Simulation summary

Crystal  Symmetry  Theory  Result
Mg₃Rh₂Zn  Cmmm  r2SCAN  absorption cross section per particle volume (C_abs/V) for a small sphere immersed in water, 400 to 700 nm 24 μm²/μm³; absorption cross section per particle volume (C_abs/V) for a small sphere immersed in water, 700 to 1350 nm 4.5 μm²/μm³
LaNbRu  P4/nmm  r2SCAN  formation energy per atom -0.21 eV atom⁻¹
V2WOs  Fm-3m  r2SCAN  imaginary part of the interband dielectric function at 0.5 eV 226; imaginary part of the interband dielectric function at 0.75 eV 89; imaginary part of the interband dielectric function at 1 eV 49; imaginary part of the interband dielectric function at 1.25 eV 37; imaginary part of the interband dielectric function at 1.5 eV 33; imaginary part of the interband dielectric function at 2 eV 29
Sc₂InSe  R3m  r2SCAN  elastic stiffness constant C11 115 GPa; elastic stiffness constant C12 41.3 GPa; elastic stiffness constant C13 54.5 GPa; elastic stiffness constant C33 127 GPa; elastic stiffness constant C44 49.4 GPa; elastic stiffness constant C14 -5.8 GPa
Sr3CaIr8  R3m  r2SCAN  intraband plasma frequency 3.33 eV; Fermi velocity v_F (rms) 3.54 ×10⁵ m/s; resistivity–mean free path product (ρλ) 18.2 ×10⁻¹⁶ Ω m²; smallest intraband plasma frequency 3.02 eV; highest plasma frequency ω_p in any direction 3.48 eV; ρλ product along the best axis 17.0 ×10⁻¹⁶ Ω m²
Ca₃Ga  P4₂/n  r2SCAN  formation energy per atom -0.28 eV atom⁻¹
Pt₉AgGa₂  P4/mmm  r2SCAN  volume per atom 15.2 Å^3/atom
MgRhSb  Pnma  r2SCAN  Bader partial charge averaged over Mg sites 1.61 e; Bader partial charge averaged over Rh sites -1.11 e; Bader partial charge averaged over Sb sites -0.50 e